Computed values

## SnNaBr₃, substitutional Cl on the Br site (Cl_Br) (next to 3 Na and 3 Sn) in a sheet, substitution level 1/12
r2SCAN meta-GGA results
substitution energy: -0.25 eV

## RhBiBr₆ (space group C2)
TM results
remark: doubtful
directionally averaged hole effective mass (harmonic mean): 2.396 m_0

## Co2In3 (space group P-3m1)
r2SCAN meta-GGA results
formation enthalpy: 0.10 eV per atom

## Zn₇MgO₈ (space group Cm), neutral Zn monovacancy (V_Zn) (site 3 of 7), 32 atoms per supercell
PBEsol+D3 results
total spin magnetic moment of the cell: 1.938 μB
highest spin magnetic moment among all atomic sites: 0.390 μB